DFT results

At the ωB97M-V/C-PCM//B3LYP-D4 level, the reaction of HF with Ti(OH)F$_{2}$–OTi(OH)$_{3}$ (model compound for TiO$_{2}$) that cleaves the Ti–O linkage in aqueous solution (3 extra explicit H2O, [etchant] = 1 M, incoming ligand coordinates to the metal first) (remark: this method missed its lab check; the change with temperature is unreliable; rough, as its top isn't a saddle; the metal has fewer neighbors than in many solids, so may react far more easily than its film; the metal may hold too few waters; ωB97M-V's barriers on metals are below measured ones; forms with a further bridge, which can be much lower, were left out) shows a log10(k$_{Eyring}$/s⁻¹) per bond at 80 °C with 1 mol/L etchant of 0.7.

According to PBE0-D3(BJ)/SMD//B3LYP-D4, the aqueous cleavage of the Si-O bond of Si(OH)3-OSO2OH (a cluster model of SiO2 in sulfuric acid) by H2PO4⁻ (with 3 extra explicit water molecules and 1 M etchant, via an associative route) (remark: this method missed its lab check; the change with temperature is unreliable) has a log10(k$_{Eyring}$/s⁻¹) per bond at 80 °C with 1 mol/L etchant of 8.1 and a log10(k$_{Eyring}$/s⁻¹) per bond at 160 °C with 1 mol/L etchant of 9.0.